r2SCAN gives CaLaRhGe2 in C2/m a shear modulus G of 27.1 GPa, a Young's modulus of 72.0 GPa, a negative ratio of transverse to axial strain of 0.33, a D_calc of 6.10 g/cm^3, a bulk modulus (K) of 68.0 GPa and a Ranganathan–Ostoja-Starzewski anisotropy index of 1.4.

r2SCAN gives Ti3Zn5 in Cmmm a shear modulus G of 50.4 GPa, a Young's modulus of 131 GPa, a negative ratio of transverse to axial strain of 0.30, a D_calc of 6.47 g/cm^3, a bulk modulus (K) of 109 GPa and a Ranganathan–Ostoja-Starzewski anisotropy index of 2.1.

r2SCAN+U+rVV10 predicts that Co(SO₄)₂ in C2/m, No. 12 has a shear modulus G of 12.2 GPa, a Young's modulus of 31.1 GPa, a negative ratio of transverse to axial strain of 0.28, a D_calc of 3.12 g/cm^3, a bulk modulus (K) of 16.2 GPa and a Ranganathan–Ostoja-Starzewski anisotropy index of 12.

r2SCAN+rVV10 predicts that Al3Te4 in R-3m has a shear modulus G of 20.0 GPa, a Young's modulus of 50.7 GPa, a negative ratio of transverse to axial strain of 0.27, a D_calc of 5.21 g/cm^3, a bulk modulus (K) of 32.7 GPa and a Ranganathan–Ostoja-Starzewski anisotropy index of 1.4.